First-principles data

r²SCAN run on double perovskite LiBa₂IO₆, species: H2O finished: energy liberated on incorporation of H₂O = 0.64 eV per molecule, H₂O uptake by weight in the first reaction step = 0.0 %
r²SCAN run on CuFeO(PO₄) (space group C2/c, monoclinic), species: H2O finished: energy liberated on incorporation of H₂O = 0.65 eV per molecule, H₂O uptake by weight in the first reaction step = 15.6 %
r2SCAN+rVV10 run on ThMnPO (space group P4/nmm, tetragonal), species: H2O finished: energy liberated on incorporation of H₂O = 3.17 eV per molecule, H₂O uptake by weight in the first reaction step = 1.1 %
r2SCAN+D4 run on SbSeOF7 (space group P1), species: H2O finished: energy liberated on incorporation of H₂O = 1.09 eV per molecule, H₂O uptake by weight in the first reaction step = 7.7 %
r2SCAN+D4 run on PSOF₇ (space group P1, triclinic), species: H2O finished: energy liberated on incorporation of H₂O = 1.06 eV per molecule, H₂O uptake by weight in the first reaction step = 4.2 %
r2SCAN+rVV10 run on AgSbP₂Se₆ (space group P-31c, trigonal), species: H2O, start: crystal finished: energy liberated on incorporation of H₂O = 0.72 eV per molecule, H₂O uptake by weight in the first reaction step = 15.9 %
r2SCAN+D4 run on P2SeSBr4 (space group P1), species: H2O finished: energy liberated on incorporation of H₂O = 0.95 eV per molecule, H₂O uptake by weight in the first reaction step = 9.4 %
r²SCAN run on CdGeN₂ (space group I-42d, tetragonal), species: H2O, start: crystal finished: energy liberated on incorporation of H₂O = 1.06 eV per molecule, H₂O uptake by weight in the first reaction step = 16.9 %